Computed values

Calculations on an H atom (of a hydroxyl; nearest O at 1.014 and 1.55 Å; its O has Ga at 1.85 Å (which has 4 O), Zn at 1.93 Å (4 O)) at interstitial H (charge -1; as a hydroxyl; nearest metals Ga at 2.3 Å, Zn at 2.5 Å, Ga at 2.7 Å, Ga at 2.8 Å and Zn at 3.0 Å) in amorphous InGaZnO4 of low density (4.75 g/cm³) with r2SCAN (remark: such values missed their lab check, which had only other elements; a learned potential made the glass; it may ionize in a larger cell; metals trap two of the electrons, and in HSE06 such forms are almost never as stable as charge +1; includes a lasting rearrangement of the glass) yield an electric quadrupole coupling constant C_Q of the ²H nucleus of 0.161 MHz and an EFG asymmetry parameter η of 0.19.